Simulation summary

According to r2SCAN, oxygen vacancy in TiN(001)/m-HfO2(010)/TiN(001) stack with oxygen content raised by 7.5 atoms per nm² (in monoclinic HfO2, 9.7 Å from the outermost electrode layer at interface 2, site with 4 Hf nearest neighbours, areal density 9.4×10¹³ cm⁻²) (remark: one site in one model; another charge is nearly as low) has a charge state of the defect when the electrode sets the Fermi level of 1 e, an electrons donated by the defect to the electrode (Bader) of 0.34 and a minimum Hf-Hf distance across the vacant site of 3.53 Å.
According to r2SCAN, the Mg_Al substitution in the Mo(110)/amorphous Al2O3/Mo(110) sandwich containing 6.2 extra O per nm² (site in the amorphous Al2O3 film with 4 O bonds, 9.4 Å from the electrode's outermost plane at interface 2, 8.9×10¹³ cm⁻²) (remark: one site in one model) has a charge state of the defect when the electrode sets the Fermi level of -1 e, an electrons donated by the defect to the electrode (Bader) of -0.45, a QTAIM atomic charge of Mg of 1.74 e and a d(Mg–O), shortest bond of the Mg atom of 1.850 Å.